Computed values

According to PBEsol+DMFT, rhombohedral lanthanum nickel oxide (LaNiO2) in No. 166 (on the lattice of GdNiO2) has a largest paramagnetic-state d-shell local moment at long times of 1.031 Bohr magnetons and a largest equal-time local magnetic moment of any d shell of 1.182 Bohr magnetons.